Calculated properties

Formula	Space group	System	Functional	Result	experiment
wurtzite zinc selenide	P6₃mc	with +0.75% equibiaxial strain applied parallel to (0001)	GGA-PBEsol	cell parameter a 4.009 Å; lattice parameter c 6.510 Å	unstrained ZnSe (wurtzite, P63mc): a = 4.01, c = 6.54 Å
monoclinic ordered MoS₁.₅Se₀.₅	Cm	-	PET-OMat-S+D3(BJ) (machine-learned potential)	average volume per atom 18.0 Å³/atom	-
rhombohedral LaBiFe₂O₆	R3	Fe-site Pb (site 2 of 2), 1 of 6 replaced	GGA-PBE	net μ_spin per cell 3.998 μ_B; largest local magnetic moment (spin contribution) 3.722 μ_B	-
tetragonal YNi₂B₂C (yttrium nickel borocarbide)	I4/mmm	neutral B self-interstitial, periodic cell with 30 atoms	GGA-PBEsol	DOS near EF (about ±0.4 eV) 0.406 states/eV per atom	-